| Crystal | Theory | Remark | log₁₀(k<sub>1</sub>/s⁻¹), forward step, per site with θ = 1 for each adsorbed reactant, T = 200 °C | log₁₀(k<sub>1</sub>/s⁻¹), forward step, per site with θ = 1 for each adsorbed reactant, T = 300 °C | log₁₀(k<sub>1</sub>/s⁻¹), forward step, per site with θ = 1 for each adsorbed reactant, T = 400 °C | log10(k<sub>rev</sub>/s⁻¹) at 300 °C, per site at unit coverages |
|---|---|---|---|---|---|---|
| adsorbed MoO(OH) + adsorbed H → adsorbed MoO + adsorbed H<sub>2</sub>O on Si-terminated Mo<sub>3</sub>Si(110) | harmonic transition-state theory on RPBE//rev-vdW-DF2 | the saddle is only one stage's, and another may be higher; DFT didn't follow the whole path | 3.7 | 5.4 | 6.7 | 10.4 |